Calculated properties

amorphous In-Ga-Zn-O (In:Ga:Zn = 2:3:1), O atom (neighbours Ga at 1.82 Å (which has 4 O), Ga at 1.86 Å (4 O), Zn at 1.91 Å (3 O); 3.62 Å from the defect) at an O vacancy (charge 0; the missing O was bonded to 2 Ga and 1 Zn; nearest metals Ga at 0.9 Å, Ga at 2.0 Å, Zn at 2.2 Å, Zn at 2.9 Å and Ga at 3.2 Å), convolved with a 1 eV broadening function, energies calibrated on the observed peak of ZnO by r2SCAN with a full core hole (remark: such values missed their lab check; a learned potential made the glass; includes a lasting rearrangement of the glass) -> E$_{onset}$ (O K-edge, σ = 0.25 Mb) 533.07 eV, normalized first moment of the O K-edge XAS spectrum over 528–548 eV 538.71 eV, O K-edge XAS peak position (only peak) 535.6 eV
amorphous In-Ga-Zn-O (In:Ga:Zn = 1:4:1), O atom (neighbours Ga at 1.79 Å (which has 4 O), Ga at 1.84 Å (5 O), Ga at 2.08 Å (6 O)), quenched, defect-free, sample ID 1, 1 eV broadening applied, energy calibrant: measured ZnO peak by r2SCAN with a full core hole (remark: such values missed their lab check; a learned potential made the glass) -> E$_{onset}$ (O K-edge, σ = 0.25 Mb) 532.67 eV, normalized first moment of the O K-edge XAS spectrum over 528–548 eV 539.00 eV, energy position of peak 1 of 2 in the O K-edge X-ray absorption near-edge structure 534.7 eV, position of the 2nd of 2 oxygen K-edge absorption peaks 539.0 eV